DFT results

[r2SCAN] CuHf4Sc (space group P4/mmm): phonon-limited in-plane resistivity ρab at 300 K = 65.30 μΩ·cm, phonon contribution to the c-axis resistivity at 300 K = 103.3 μΩ·cm, electron-phonon mass enhancement parameter λ = 0.540, electron mean free path (EMFP) at 300 K = 3.197 nm
[HSE06] Ta2VN3 (space group R32): calculated band-gap energy = 0.00 eV
[PBEsol] ordered W0.5Mo0.5Pt (space group I4/mmm): DOS near EF (about ±0.2 eV) = 0.764 states/eV per atom, ⟨vF⟩ = 3.931 10⁵ m/s, Voigt–Reuss–Hill shear modulus = 161.6 GPa, isotropic Young's modulus in the Voigt–Reuss–Hill (VRH) scheme = 413.8 GPa, elastic stiffness c11 = 432.0 GPa, elastic stiffness c12 = 292.0 GPa
[r2SCAN+rVV10] InV2 (space group I4/mmm), +1.5% uniaxial strain along [001] (remark: doubtful): intraband plasma energy for polarisation parallel to the c axis = 2.030 eV
[r2SCAN] Co5Nb (space group F-43m), at 6 GPa: lowest optical-branch frequency at the BZ center (negative for an imaginary mode) = 80.86 cm⁻¹
[r2SCAN-L] Al2LuY (space group P4/mmm): volume per atom = 22.1 Å³/atom
[HSE06] Ni2NbCd (space group P4/mmm): calculated band-gap energy = 0.00 eV
[HSE06] SnTi3 (space group Pm-3m), +0.5% uniaxial strain along [111]: calculated band-gap energy = 0.00 eV
[BLYP] Fe8SbAs2P (space group Imm2): magnetization M = 1.08 μB/atom
[optB86b-vdW] Mo3WZr2N6 (space group P312): DOS near EF (about ±0.4 eV) = 0.338 states/eV per atom
[LC-ωPBE] AlGaN2 (space group Pmc21): calculated band-gap energy = 9.84 eV
[r2SCAN] VSi2 (space group Fddd), on the lattice of TiSi2 (remark: without LO-TO splitting): maximum zone-center phonon frequency (no LO-TO splitting) = 402 cm⁻¹